Computed values

β-GaN | PBE | mh* (harmonic average over directions) 0.332 m_e; vs expt.: GaN (wurtzite, P63mc): hole mass = 0.8 m_e (approximate)
GaAlP2 (#115), 1 + 1 superlattice | revPBE | mh* (harmonic average over directions) 0.285 m_e
GaAlIn2O6 (#164), 2 + 2 superlattice | PBEsol | mh* (harmonic average over directions) 2.658 m_e
Bi2LiNaTe4 (#51), 2 + 2 superlattice | r2SCAN+rVV10 (remark: doubtful: differences from other cells or methods may come from unequal k-meshes, smearings or other settings) | mh* (harmonic average over directions) 0.592 m_e
SnCsClI2 (#47) | r2SCAN | mh* (harmonic average over directions) 0.340 m_e
Zn2HgCdS2Se2 (#156), 1 + 1 superlattice | SCAN | mh* (harmonic average over directions) 0.280 m_e
SnSiO4 (F-43m) | PBE+D3(BJ) (remark: doubtful) | mh* (harmonic average over directions) 2.510 m_e
Al2KCsF8 (#115), 1 + 1 superlattice | rSCAN | mh* (harmonic average over directions) 4.641 m_e
Mg2PI (#160) | WC (remark: doubtful) | mh* (harmonic average over directions) 0.419 m_e
GaInAlP3 (#6), 1 + 1 superlattice | PBEsol | mh* (harmonic average over directions) 0.236 m_e
Zn2SeS (#156), 2 + 2 superlattice | PBEsol | mh* (harmonic average over directions) 0.323 m_e
AlGaInScO6 (#146), 2 + 2 superlattice | vdW-DF-cx (remark: doubtful) | mh* (harmonic average over directions) 5.138 m_e
ZrHfGeSiO8 (#82), 1 + 1 superlattice | r2SCAN (remark: doubtful) | mh* (harmonic average over directions) 1.530 m_e
GaBIn2P4 (#115), 2 + 2 superlattice | PBE | mh* (harmonic average over directions) 0.168 m_e
MgZnSn2Se4 (Pm), 1 + 1 superlattice | PBEsol | mh* (harmonic average over directions) 0.482 m_e
TiZrSrBaO6 (#6), 1 + 1 superlattice | r2SCAN (remark: doubtful) | mh* (harmonic average over directions) 1.363 m_e
SnZrSe4 (#156) | r2SCAN (remark: doubtful) | mh* (harmonic average over directions) 0.525 m_e
Ti2PbBaO6 (#25), 1 + 1 superlattice | PBEsol | mh* (harmonic average over directions) 0.596 m_e
Ba2TeSe (#123), 1 + 1 superlattice | LDA | mh* (harmonic average over directions) 0.378 m_e
Ge2SeS (Pmc21) | revPBE | mh* (harmonic average over directions) 0.434 m_e
Na2TaNbO6 (R3) | PBEsol (remark: doubtful) | mh* (harmonic average over directions) 4.599 m_e
Cd2ZnSeSTe (Pmn21), 2 + 2 superlattice | PBEsol (remark: doubtful) | mh* (harmonic average over directions) 0.135 m_e
TiZrSi2N4O2 (#1), 1 + 1 superlattice | WC | mh* (harmonic average over directions) 1.826 m_e
Ta2Cs2Se3S3 (#156), 1 + 1 superlattice | PBE | mh* (harmonic average over directions) 0.935 m_e